## Na2Ag2Ge [Fdd2]
r²SCAN results
density: 4.82 g cm⁻³
E_coh: 2.46 eV per atom

## Au2 Ba1 Be2 [No. 139]
PBE results
mean atomic volume: 20.9 Å3/atom